compound	system	functional	remark	result
isolated Al⁰–Ir⁰ atom pair	lowest electronic state found, relative to the separate atoms	scalar-relativistic PBE0	not checked against measurements; lacks spin-orbit coupling, which matters here	interaction energy at a separation of 0.9 Å 179.4 eV; interaction energy at a separation of 1 Å 112.1 eV; interaction energy at a separation of 1.1 Å 70.21 eV; interaction energy at a separation of 1.2 Å 43.55 eV; interaction energy at a separation of 1.3 Å 26.70 eV; interaction energy at a separation of 1.4 Å 15.91 eV
H_O (one H on an O site) in amorphous In-Ga-Zn oxide with In:Ga:Zn = 1:1:4	Fermi level at the conduction band minimum, against ½O2 and ½H2	DD-PBE0	a learned potential made the glass; not checked against measurements	standard deviation of the defect formation energy across sites (q = +1) 0.35 eV
β-Si3N4	N vacancy neighboring a C dopant on a Si site, charge 0, spin 1/2, on the N site with 3 Si at a mean 1.73 Å, about Cs symmetry, nucleus: N with 1 C at 1.46 Å and 2 Si at 1.76 to 1.78 Å, 1.46 Å from the atom with the most spin, mean of 2 alike	DD-PBE0 on HSE06 geometries	-	¹⁴N isotropic hyperfine coupling constant -0.29 MHz; nitrogen-14 anisotropic hyperfine parameter (A∥ − a)/2 2.91 MHz; local spin population from Voronoi analysis 0.053 electrons
(0001) LaF3 surface	reaction LaBr* + 2 F* → La vacancy + LaF2Br(g) at a top La atom (originally bonded to 9 F), 1.33 nm² cell	rev-vdW-DF2//r2SCAN+rVV10	not checked against measurements	etch product desorption energy 5.48 eV